Q: What does r2SCAN give for NbPt3 (Pmmn)?
A: The density of states within about 0.2 eV of the Fermi level is 0.555 states/eV per atom.